{"compound": "AuBiOTe (001) surface", "space_group": "P4/nmm, No. 129", "system": "terminated by half a layer of Au, with Te beneath, from the bulk band edges", "method": "HSE06", "electron affinity χ [eV]": 4.8}
{"compound": "I3RhTe6", "space_group": "R-3c, No. 167", "system": "interstitial H atom, growth conditions most conducive to defect formation", "method": "r2SCAN+rVV10 with HSE06 band edges", "formation energy at the VBM for charge state +1 [eV]": 0.82, "formation energy at the VBM for charge state 0 [eV]": 1.84, "formation energy at the VBM for charge state -1 [eV]": 2.86}
{"compound": "X1 phase yttrium monosilicate", "system": "F dopant on an O site, 4e (0.11, 0.12, 0.94)", "method": "r2SCAN with HSE06 band edges", "remark": "further charges may be stable", "300 K emission peak width (FWHM) for capture of a VBM hole by the 0 charge state [eV]": 0.70}
{"compound": "tetragonal perovskite O3SnTi (110) surface", "space_group": "P4mm, No. 99", "system": "terminated by half a layer of O, with TiSnO beneath, from the bulk band edges", "method": "HSE06", "electron affinity χ [eV]": 3.7}
{"compound": "TeV2", "space_group": "P4/nmm, No. 129", "system": "neutral Te vacancy, in the tellurium-rich limit", "method": "r2SCAN+rVV10", "ΔE_f without atomic relaxation [eV]": 1.40, "change in net magnetic moment [μB]": 0.2}
{"compound": "K2Te", "space_group": "Fm-3m", "system": "F on Te's site", "method": "HSE06", "E(0/+) - E_VBM [eV]": 2.27, "E_CBM - E(0/+) [eV]": 0.73}
{"compound": "SrIrO4", "space_group": "C2/c", "system": "(001) surface, ending in O over O and SrIr, from the bulk band edges", "method": "r2SCAN", "electron affinity χ [eV]": 5.2}
{"compound": "tetragonal yttrium oxide fluoride", "space_group": "P4/nmm, No. 129", "system": "C dopant on an O site", "method": "r2SCAN with HSE06 band edges", "E_ZPL (electron capture, initial charge +2) [eV]": 3.56, "d_FC (electron capture, initial charge state +2) [eV]": 1.35, "mean phonon energy ħω for electron capture at q = +2 [meV]": 73, "lower limit of the Huang-Rhys parameter for electron capture at q = +2": 18.5, "classical barrier for nonradiative electron capture in the +2 charge state [eV]": 0.91, "luminescence band maximum for radiative capture of an electron by the defect with charge +2 [eV]": 2.21}
{"compound": "monoclinic zirconium oxide", "space_group": "P2_1/c, No. 14", "system": "complex of an interstitial F atom and a N dopant on an O site", "method": "PBE0", "remark": "N_O–F_i(+3) can rearrange into a lower defect; the host may rearrange around N_O–F_i(+3); N_O–F_i can rearrange into a lower defect; F_i can rearrange into a lower defect", "association energy ((N_{O}-F_{i})³⁺ formed from N_{O}⁴⁺ + F_{i}⁻, positive means attraction) [eV]": 2.26}
{"compound": "rutile hafnium dioxide", "system": "interstitial Hf", "method": "HSE06", "remark": "further charges may be stable", "E(3+/4+) - E_VBM [eV]": 3.89, "E_CBM - E(3+/4+) [eV]": 1.75, "E(2+/3+) - E_VBM [eV]": 4.00, "E_CBM - E(2+/3+) [eV]": 1.64, "E(+/2+) - E_VBM [eV]": 4.74, "E_CBM - E(+/2+) [eV]": 0.90}
{"compound": "BiInO2", "space_group": "P6_3/mmc, No. 194", "method": "r2SCAN", "formation energy from the elements [eV atom⁻¹]": -1.4}
{"compound": "S4Sb2Yb (100) surface", "space_group": "Pnma, No. 62", "system": "S-terminated, with YbS and Sb beneath", "method": "r2SCAN", "surface energy γ [J/m²]": 0.2}